Simulation summary

An O atom (bonded to 3 In; 3.98 Å from the defect) at an O vacancy (charge 0; the missing O was bonded to 1 In, 1 Ga and 1 Zn; nearest metals Ga at 1.5 Å, In at 1.9 Å, Zn at 2.2 Å, Ga at 3.3 Å and Ga at 3.4 Å) in low-density a-InGaZnO4 (ρ = 4.75 g/cm³) was studied in r²SCAN (remark: such values missed their lab check; a learned potential made the glass; the sign means little, as η is near 1), where its quadrupole coupling C_Q of ¹⁷O equals 3.71 MHz and its field-gradient asymmetry η equals 0.93.